Formula; System; Theory; Remark; Solution energy per Ga, taking up β-Ga2O3 and giving off monoclinic ZrO2 [eV per Ga]; Change in vacuum-level offset upon doping (face nearer the dopants minus far face) [eV]
a free-standing (100) film of 6 cation layers cut from polar orthorhombic (Pca21) ZrO2; polar axis c, 1×2 cell, bare, doped with 2 Ga for Zr and 1 O vacancy per 51 Å² cell, dopants in the outermost cation layer; LDA on r²SCAN+rVV10 geometries; "not checked against measurements; the doped film is only metastable"; -0.207; 0.36